DFT results

According to PBEsol, wurtzite GaN doped with 8.33% Y on the cation sites ((0001) layer under equibiaxial strain of 0%, one Ga$_{44}$Y$_4$N$_{48}$ special quasi-random cell, domain-wall-free polarity inversion through the h-BN-like layered structure) (remark: not checked against measurements) has a polarization reversal barrier of 481.0 meV per formula unit and an energy of the switched state relative to the initial state, with the dopant sites unchanged of 0.3 meV per formula unit.